Computed values

At the TASK on r2SCAN geometries level, ZnSe (F-43m) with Ga on 3.12% of the Zn sites (6.9×10²⁰ cm⁻³) (periodic array of neutral dopants, at the undoped r2SCAN lattice, no spin-orbit coupling) (remark: not checked against measurements; its carriers are neither clearly free nor bound) shows a mean energy of the minority-spin Ga s level in the conduction band (above the valence band edge) of 3.25 eV, a bottom of the minority-spin Ga s level in the conduction band (above the valence band edge) of 3.16 eV, a top of the minority-spin Ga s level in the conduction band (above the valence band edge) of 3.31 eV, a filling of the minority-spin Ga s level in the conduction band of 0.0 % and a share on Ga of the minority-spin Ga s level in the conduction band of 38 %.